Computed values

Compound; Case; Functional; Remark; Minimum hydrogen ion kinetic energy to reach the recoil threshold for any stable defect [eV]; Minimum helium ion kinetic energy to reach the recoil threshold for any stable defect [eV]; Minimum boron ion kinetic energy to reach the recoil threshold for any stable defect [eV]; Minimum fluorine ion kinetic energy to reach the recoil threshold for any stable defect [eV]; Minimum argon ion kinetic energy to reach the recoil threshold for any stable defect [eV]; Minimum arsenic ion kinetic energy to reach the recoil threshold for any stable defect [eV]
molybdenum disulphide; Mo primary knock-on atom (PKA), 2H phase, S coordination 6, 150 atoms, 0 K, r2SCAN+rVV10 a and c, Miller-Bravais recoil direction [-0.32 1 -0.68 -0.47], 16° from the nearest bond, impact parameter 0.7 Å relative to the S atom 2.3 Å ahead; r2SCAN molecular dynamics; "not checked against measurements; from the kinematics of one head-on collision with a free atom"; 525; 140; 59.3; 39.1; 26.0; 21.9
boron nitride; B primary knock-on atom (PKA), hexagonal BN structure, bonded to 3 N, 192-atom cell at 0 K, at r2SCAN+rVV10's lattice, kicked about 3° off [10-10], 59° from pointing at a bonded neighbour, on a line that passes 0.1 Å from the N atom 2.9 Å ahead; r2SCAN molecular dynamics; "not checked against measurements; from the kinematics of one head-on collision with a free atom"; 207; 81.8; 64.5; 69.8; 96.2; 146